Computed values

dissociation of adsorbed CHNH₂ into adsorbed NH₂ and CH on the Al-terminated Al₃Ta(110) surface; r²SCAN+rVV10//rev-vdW-DF2 (remark: not checked against measurements); ΔE_rxn (species adsorbed separately): -1.11 eV